[PBE] SnSi4C5 (R3m), +1.6% uniaxial strain along [0001]: lattice parameter a = 3.187 angstrom, cell length c = 40.07 angstrom, density ρ = 4.114 g/cm³, mean NN distance = 1.929 angstrom, minimum first-shell distance around Si = 1.875 angstrom, first-shell Si bond distance (max.) = 1.947 angstrom
[PBE] InGa2AlO6 (#8): lattice parameter a = 12.72 angstrom, b lattice parameter = 3.136 angstrom, cell length c = 5.954 angstrom, density ρ = 5.407 g/cm³, mean NN distance = 1.873 angstrom, angle β between the conventional lattice vectors a and c = 102.8 °
[PBE] Hf2Cr3Si (#194): lattice parameter a = 4.979 angstrom, cell length c = 8.263 angstrom
[PBEsol] Nb2AlC MAX phase, (11-20)-plane biaxial strain: +2%: lattice parameter a = 3.127 angstrom, cell length c = 14.12 angstrom, density ρ = 6.348 g/cm³, mean NN distance = 2.355 angstrom, minimum first-shell distance around Nb = 2.171 angstrom, first-shell Nb bond distance (max.) = 2.195 angstrom; vs experimental value: unstrained Nb2AlC (P63/mmc): a = 3.107, c = 13.888 Å (polycrystal, aluminium-poor samples), density 6.5 g/cm³
[PBE] Lu2Ni3Ge5 (#72): lattice parameter a = 9.745 angstrom, b lattice parameter = 11.44 angstrom, cell length c = 5.845 angstrom
[r2SCAN] CaIn (#221), -2% uniaxial strain parallel to [111]: lattice parameter a = 3.828 angstrom, density ρ = 4.587 g/cm³, mean NN distance = 3.265 angstrom, minimum first-shell distance around In = 3.265 angstrom, first-shell In bond distance (max.) = 3.332 angstrom, average lateral strain = 0.241 %; vs experimental value: unstrained CaIn (CsCl type, Pm-3m): a = 3.856 Å
[PBE] Y2ScInN4 (#139), (110)-plane biaxial strain: +1%: lattice parameter a = 4.779 angstrom, cell length c = 9.685 angstrom, density ρ = 5.909 g/cm³, mean NN distance = 2.340 angstrom, minimum first-shell distance around In = 2.390 angstrom, first-shell In bond distance (max.) = 2.589 angstrom
[PBEsol] cubic perovskite PbZrO3, at 2 GPa: lattice parameter a = 4.127 angstrom, density ρ = 8.182 g/cm³, mean NN distance = 2.235 angstrom, minimum first-shell distance around Zr = 2.064 angstrom, first-shell Zr bond distance (max.) = 2.064 angstrom, dilatation ΔV/V = -1.138 %; vs experimental value: PbZrO3 (cubic perovskite, Pm-3m) at ambient pressure: a = 4.161 Å (520 K), density 7.9826 g/cm³ (520 K, X-ray density from lattice constant)